Computed values

crystal	case	method	remark	result
amorphous Al2O3 film surface with an areal OH density of 7.2/nm²	reaction SiH3Cl → SiH3* + Cl* (with one of the surface's OH pulled off it and onto the Si in the product's settled form, so that the unit has no bond to the surface), cell footprint 1.11 nm²	r2SCAN+rVV10	one patch of a glass that a learned potential made; the slab has a lower form	Si–O separation at the saddle point for the bond that forms 1.92 Å; Cl–Al separation at the saddle point for the bond that forms 2.86 Å; dTS(Si–Cl) of the bond cleaved in the reaction 2.28 Å; lower bound on the imaginary frequency along the reaction coordinate at the transition state 229 cm^-1
W native oxide, modeled as a-WO3 with 4.1 OH/nm²	reaction C5H13O2Si* + H2O → C5H14O3Si + H* at a full inhibitor layer of trimethoxy(propyl)silane (bound by Si(nPr)(OMe)3 + H* → SiC5H13O2* + CH4O; 2.0 per nm²), cell footprint 1.46 nm²	r2SCAN+rVV10	one patch of a glass that a learned potential made	Si–O separation at the saddle point for the bond that forms 1.81 Å; H–O separation at the saddle point for the bond that forms 2.02 Å; dTS(O–H) of the bond cleaved in the reaction 0.98 Å; dTS(Si–O) of the bond cleaved in the reaction 2.14 Å; lower bound on the imaginary frequency along the reaction coordinate at the transition state 65 cm^-1; zero-point energy difference between the transition state and the separated reactants 0.11 eV